DFT results

With DFT-r2SCAN, we obtain for alpha-calcium fluoride a long-wavelength transverse optical (TO) phonon frequency of 262 cm^-1. In experiments on CaF2 (Fm-3m), the zone-centre TO phonon is 257 cm⁻¹ (infrared-active mode).
Calculations on rock-salt rubidium fluoride (Fm-3m, #225) with AM05 yield a long-wavelength transverse optical (TO) phonon frequency of 131 cm^-1. When RbF (Fm-3m) is measured, the zone-centre TO phonon is 160 cm⁻¹ (far-infrared spectroscopy).
Calculations on cadmium(II) chloride (R-3m, #166) with revPBE (remark: it relaxed far from the starting structure; the highest polar mode's) yield a long-wavelength transverse optical (TO) phonon frequency of 199 cm^-1.
Calculations on KI (Fm-3m) with vdW-DF2 yield a long-wavelength transverse optical (TO) phonon frequency of 101 cm^-1. Experiment gives KI (Fm-3m) a zone-centre TO phonon of 101 cm⁻¹ (table mostly at 300 K).
With BLYP, we obtain for yttrium orthovanadate (I4₁/amd, #141) (remark: the highest polar mode's) a long-wavelength transverse optical (TO) phonon frequency of 772 cm^-1.
Calculations on spinel zinc cobaltite with DFT-r2SCAN (remark: the highest polar mode's) yield a long-wavelength transverse optical (TO) phonon frequency of 665 cm^-1.
With DFT-r2SCAN, we obtain for zinc-blende manganese(II) sulfide a long-wavelength transverse optical (TO) phonon frequency of 286 cm^-1.
Calculations on BN (F-43m) with r²SCAN+rVV10 yield a long-wavelength transverse optical (TO) phonon frequency of 1047 cm^-1. As measured, it has a zone-centre TO phonon of 1065 cm⁻¹ (zincblende, 298 K, Raman microprobe).
Calculations on rock-salt lanthanum monosulfide (Fm-3m, #225) with SCAN yield a long-wavelength transverse optical (TO) phonon frequency of 257 cm^-1.
With RPBE, we obtain for scheelite yttrium lithium fluoride (remark: the highest polar mode's) a long-wavelength transverse optical (TO) phonon frequency of 370 cm^-1.
Calculations on chalcopyrite CuGaS2 (I-42d) with r²SCAN+rVV10 (remark: the highest polar mode's) yield a long-wavelength transverse optical (TO) phonon frequency of 367 cm^-1.
With LAK, we obtain for zinc-blende mercuric selenide (F-43m, #216) a long-wavelength transverse optical (TO) phonon frequency of 96.2 cm^-1. Measurements on it find a zone-centre TO phonon of 130 cm⁻¹.